Simulation summary

Co3Ni2 in R-3m
functional: r2SCAN
magnetic moment: 1.4 μB per atom
experimental value: Co0.6Ni0.4 (alloy, Fm-3m): saturation moment per atom = 1.33 μB

O6RuSnSr2 in Fm-3m
functional: r2SCAN
magnetic moment: 0.0 μB per atom

CoO6RhY2 in P2_1/c
functional: r²SCAN+U
magnetic moment: 0.0 μB per atom

Fe4Rh in R-3m
functional: r2SCAN
magnetic moment: 2.4 μB per atom
experimental value: Fe0.8Rh0.2 (alloy): saturation moment per atom = 2.42 μB

AgBr6LiOs in P-31c
functional: r²SCAN+rVV10
magnetic moment: 0.0 μB per atom

Cd2I8Np in C2/m
functional: r²SCAN+rVV10
magnetic moment: 0.0 μB per atom

B2CeFe3 in Cmmm
functional: r2SCAN
magnetic moment: 0.5 μB per atom

CoMo5Ta6 in Immm
functional: r2SCAN
magnetic moment: 0.0 μB per atom